Calculated properties

Zn2Si2PSbAs2 [C2, No. 5] was studied in PBEsol, where its incompressibility equals 73 GPa.
Sn3Ge3Se3STe2 [Cm] was studied in PBEsol, where its heat of formation equals -0.28 eV per atom.
Within r²SCAN, Fe on the Ag site (Fe_Ag) in AgAlO2 [P63/mmc, No. 194] (sublattice concentration 1/8) is found to have a substitution energy of 0.46 eV.
Zr2N2Te(11-20) surface [P63/mmc, No. 194] (film thickness 3.7 Å) was studied in HISS, where its computed Eg^dir equals 2.022 eV.
Lu2Au2In(1 0 0) surface [P4/mbm, No. 127] (film thickness 3.9 Å) was studied in HISS (remark: doubtful: it includes the strain energy of another functional's geometry), where its E_surf equals 1.28 J/m².
A neutral Nb-site vacancy (V_Nb) (site 1 of 2) in TiNbN2 [P2/m, No. 10] (24-atom supercell) was studied in PBEsol, where its near-Fermi-level density of states (DOS, window half-width ≈ 0.4 eV) equals 0.379 states/eV per atom.
Within mBJ, Na2Li2MgZnTe4 [Cm] is found to have a reciprocal of the direction-averaged inverse hole effective mass of 0.746 m_0.
Within PBEsol, K2MgZrSe3S [Pm, No. 6] (remark: doubtful) is found to have an average ε∞ of 6.894 and an isotropically averaged refractive index n(λ → ∞) of 2.626.
InAlPSb(0 1 0) surface [P21/m, No. 11] (film thickness 9.9 Å) was studied in PBEsol, where its work function φ equals 4.44 eV.
MgBi2F12 [P-1] was studied in PET-MAD-S 1.6+D3(BJ) (machine-learned potential), where its G_Hill equals 19.46 GPa, its Hill Young's modulus EH equals 46.41 GPa and its Hill-averaged Poisson ratio equals 0.192.
Be on the In site (Be_In) in antiperovskite Sc3InN [Pm-3m, No. 221] (sublattice concentration 1/8) was studied in r²SCAN, where its near-Fermi-level density of states (DOS, window half-width ≈ 0.4 eV) equals 0.444 states/eV per atom.
H8CdCuO4Cl4 [P-1, No. 2] was studied in DD-RSH-CAM, where its computed gap between the highest occupied and lowest unoccupied levels equals 6.495 eV and its maximum local spin moment equals 0.862 Bohr magnetons.
Hf2MoPtSi2 [Pmc21, No. 26] was studied in PBEsol, where its lowest q = 0 optical phonon frequency ν_opt (minus sign if imaginary) equals 88.82 cm-1.
Within PBEsol, La3ZnIn2(10-10) surface [P-3m1, No. 164] (film thickness 14.1 Å) is found to have an E_surf of 0.94 J/m².
Cd on the Mg site (Cd_Mg) in Mg4CuGa [I422, No. 97] (sublattice concentration 1/16) was studied in SevenNet-l3i5 (machine-learned potential), where its substitution energy equals -0.02 eV.
In6N4PAs [P3m1, No. 156] was studied in r²SCAN, where its lattice parameter along the a axis equals 3.740 Å and its c-axis length equals 18.81 Å.